Calculated properties

When Si on Hf's site next to interstitial N in monoclinic HfO2 in P21/c (charge +3, C1 symmetry, local vibrational mode: the highest of 4) is calculated with r²SCAN, the kinetic energy distribution (KED) fraction for the N atom in the defect is 0.73, the squared amplitude of the normalised mass-weighted eigenvector on one O atom at a distance of 1.36 Å from the defect N is 0.13, the squared amplitude of the normalised mass-weighted eigenvector on one O atom at a distance of 1.38 Å from the defect N is 0.07, the squared amplitude of the normalised mass-weighted eigenvector on one O atom at a distance of 1.44 Å from the defect N is 0.04 and the kinetic energy distribution (KED) fraction for the Si atom in the defect is 0.03.
We ran r2SCAN+rVV10 on the reaction [C4H9S]* + HfCpCl3 → Cl* + [C4H9S]Hf(C5H5)Cl2 (HfCpCl3 = trichloro(cyclopentadienyl)hafnium) at a full inhibitor layer of butanethiol (bound by BuSH → C4H9S* + ½ H2; 6.1 per nm²) on clean (111) surface of copper (in-plane cell area 1.48 nm²) (remark: not checked against measurements; a surface atom is drawn up, over an unknown barrier; an inhibitor lifts off the surface, over an unknown barrier; from a constrained structure, not a true saddle) and found that its saddle-point energy relative to the isolated reactants is 3.05 eV and its energy barrier with respect to the adsorbed state is 3.42 eV.